DFT results

Sr2PO3N (space group Pnma) by r2SCAN shifted to the HSE06 gap → zero-frequency electronic refractive index 1.81, clamped-ion dielectric permittivity ε(∞) 3.29, refractive index at 589 nm 1.84, Δn (long-wavelength limit) 0.031, 589 nm birefringence 0.033, Abbe's number 49
CsNa2Pb2Br7 (space group I4/mmm) by r2SCAN+rVV10 shifted to the HSE06 gap → zero-frequency electronic refractive index 2.06, clamped-ion dielectric permittivity ε(∞) 4.23, refractive index at 589 nm 2.21, Δn (long-wavelength limit) 0.069, 589 nm birefringence 0.145, direct-transition absorption onset at α = 1 × 10⁴ cm⁻¹ 2.61 eV
β-Bi$_{2}$Ti$_{4}$O$_{11}$ by r2SCAN shifted to the HSE06 gap → zero-frequency electronic refractive index 2.36, clamped-ion dielectric permittivity ε(∞) 5.56, refractive index at 589 nm 2.45, Δn (long-wavelength limit) 0.112, 589 nm birefringence 0.132, Abbe's number 20
SnF$_{2}$ (space group P$\bar{3}$m1, no. 164) by r2SCAN+rVV10 shifted to the HSE06 gap → zero-frequency electronic refractive index 1.89, clamped-ion dielectric permittivity ε(∞) 3.57, refractive index at 589 nm 1.96, Δn (long-wavelength limit) 0.075, 589 nm birefringence 0.086, Abbe's number 17
Na$_{2}$Cu$_{2}$NpS$_{4}$ (space group C2/m, no. 12) by r2SCAN shifted to the HSE06 gap → zero-frequency electronic refractive index 2.53, clamped-ion dielectric permittivity ε(∞) 6.40, refractive index at 589 nm 3.03, Δn (long-wavelength limit) 0.391, 589 nm birefringence 0.907, direct-transition absorption onset at α = 1 × 10⁴ cm⁻¹ 1.64 eV
MgGe$_{4}$V$_{8}$O$_{16}$F$_{8}$ (space group P1, no. 1) by r2SCAN+U shifted to the HSE06 gap → zero-frequency electronic refractive index 1.98, clamped-ion dielectric permittivity ε(∞) 3.92, refractive index at 589 nm 2.34, Δn (long-wavelength limit) 0.325, 589 nm birefringence 1.101, direct-transition absorption onset at α = 1 × 10⁴ cm⁻¹ 1.86 eV
C$_{12}$H$_{16}$N$_{2}$O$_{12}$ (space group P$\bar{1}$, no. 2) by r2SCAN+rVV10 shifted to the HSE06 gap → zero-frequency electronic refractive index 1.63, clamped-ion dielectric permittivity ε(∞) 2.67, refractive index at 589 nm 1.66, Δn (long-wavelength limit) 0.232, 589 nm birefringence 0.248, Abbe's number 44
Rb$_{2}$AcReN$_{4}$ (space group Pmn2$_{1}$, no. 31) by r2SCAN shifted to the HSE06 gap → zero-frequency electronic refractive index 2.17, clamped-ion dielectric permittivity ε(∞) 4.73, refractive index at 589 nm 2.29, Δn (long-wavelength limit) 0.109, 589 nm birefringence 0.142, Abbe's number 13
orthorhombic TeF$_{6}$ by r2SCAN+rVV10 shifted to the HSE06 gap → zero-frequency electronic refractive index 1.46, clamped-ion dielectric permittivity ε(∞) 2.12, refractive index at 589 nm 1.46, Δn (long-wavelength limit) 0.000, 589 nm birefringence 0.000, Abbe's number 82
NH4TcO4 (space group I41/a) by r2SCAN+rVV10 shifted to the HSE06 gap → zero-frequency electronic refractive index 1.92, clamped-ion dielectric permittivity ε(∞) 3.70, refractive index at 589 nm 1.98, Δn (long-wavelength limit) 0.021, 589 nm birefringence 0.022, Abbe's number 22
CdHfTeO6 (space group P-31c) by r2SCAN shifted to the HSE06 gap → zero-frequency electronic refractive index 1.94, clamped-ion dielectric permittivity ε(∞) 3.76, refractive index at 589 nm 1.97, Δn (long-wavelength limit) 0.105, 589 nm birefringence 0.111, Abbe's number 38
LiMgSbO4 (space group Imma) by r2SCAN shifted to the HSE06 gap → zero-frequency electronic refractive index 1.76, clamped-ion dielectric permittivity ε(∞) 3.09, refractive index at 589 nm 1.78, Δn (long-wavelength limit) 0.063, 589 nm birefringence 0.067, Abbe's number 45